| Crystal | Symmetry | Method | Remark | net magnetization [μB per atom] |
|---|---|---|---|---|
| Ta2NiOs | Fm-3m | r2SCAN | - | 0.00 |
| cubic ZrIr2Be | Fm-3m, No. 225 | r2SCAN | - | 0.00 |
| hexagonal Li2Pt3Cu | P6_3/mmc, No. 194 | r2SCAN | - | 0.00 |
| tetragonal Ca2Os2Si2B | I4/mmm, No. 139 | r2SCAN | - | 0.00 |
| orthorhombic K3Y(BO3)2 | Pnnm, No. 58 | r2SCAN | - | 0.00 |
| NaCo4S5 | P-6m2 | r2SCAN | - | 0.00 |
| triclinic CoGaF7 | P-1, No. 2 | r2SCAN+U | - | 0.00 |
| cubic Cs2MgCdH6 | Fm-3m, No. 225 | PBE0 | - | 0.00 |
| Mg3CoO4 | R-3m | r2SCAN+U | the magnetic order is undecided | 0.38 |
| rhombohedral ordered Ba0.5Sr0.5S | R-3m, No. 166 | r2SCANh | - | 0.00 |
| CsInBr3 | P-3m1 | r2SCAN+rVV10 | - | 0.00 |
| rhombohedral Sm3Fe4ThO12 | R3, No. 146 | HSE06 | 4f moments left out | 0.05 |
| rhombohedral Sr2SbBr | R-3m, No. 166 | r2SCAN | - | 0.00 |
| orthorhombic Rb2MoS3 | Cmcm, No. 63 | r2SCAN+rVV10 | - | 0.00 |
| ScVNi2Sn2 | P-4m2 | PBE | - | 0.00 |
| LiAgSnF6 | R3 | r2SCAN | - | 0.00 |
| CaBiF7 | Pmmn | r2SCAN | - | 0.00 |
| orthorhombic Cu2PdO3 | Ama2, No. 40 | r2SCAN | - | 0.00 |
| CsAgNiF6 | Imma | r2SCAN+U | - | 0.00 |
| rhombohedral Rb2BaOsO6 | R-3, No. 148 | HSE06 | - | 0.00 |
| Cs3KO | P63/mmc | r2SCAN | - | 0.00 |
| monoclinic KTaS3 | Cc, No. 9 | HSE06 | - | 0.00 |
| cubic PbSe | I2_13, No. 199 | PBE | - | 0.00 |
| KNi2In9 | P6/mmm | PBE | - | 0.00 |
| calcite CaCO3 | R-3c, No. 167 | PBE | - | 0.00 |
| hexagonal Sr5V2P2O6 | P6_3/mmc, No. 194 | r2SCAN+U | - | 0.00 |
| trigonal RbSb(AsO4)2 | P-3, No. 147 | r2SCANh | - | 0.00 |
| γ-Ca3(PO4)2 | - | r2SCAN | - | 0.00 |
| PbF2 | P4/nmm | r2SCAN | - | 0.00 |
| orthorhombic NaFe2F6 | Cmmm, No. 65 | r2SCAN+U | the magnetic order is undecided | 0.11 |
| CaPtSb | Pnma | r2SCAN+rVV10 | - | 0.00 |
| monoclinic MnSn2F6 | P2_1/c, No. 14 | PBEsol | - | 0.00 |